First-principles data

When a surface Ti atom (bonded to 5 N, and to Cl of the adsorbate; 0.1 Å above the adsorbate-free surface's top heavy atom) beside the adsorbed product of the step BCl3 → BCl2* + Cl* on bare TiN (100) substrate (surface coverage 0.86 nm⁻²) is calculated with r2SCAN+rVV10 (remark: the product may have lower forms), the length of the shortest titanium–nitrogen bond is 2.11 angstrom, the longest Ti-N bond distance is 2.21 angstrom and the r(Ti_surf–Cl_ads) is 2.33 angstrom.